D022 VAl3 [I4/mmm], -1.6% uniaxial strain along [100]
functional: DFT-PBEsol
calculated band gap: 0.00 eV

Na2Te5 [C2/m]
functional: DFT-PBEsol
remark: without LO-TO splitting
highest zone-center phonon frequency: 145 cm-1

MoV2C2 [R-3m]
functional: PET-OMAD-S (machine-learned potential)
volume: 10.5 Å³/atom

Pd$_3$In [Pm-3m, #221], +2% [001] uniaxial strain, lateral dimensions fixed
functional: hybrid DFT (HSE06)
remark: without LO-TO splitting
highest zone-center phonon frequency: 185 cm-1